First-principles data

A substitutional niobium impurity at the palladium site (Nb_Pd) (next to 9 Pd and 5 Ti) in Ti3Pd5 (P4/mmm, no. 123) (1 in every 20 substituted) was studied in OFR2, where its DOS near EF (about ±0.4 eV) equals 0.829 states/eV per atom.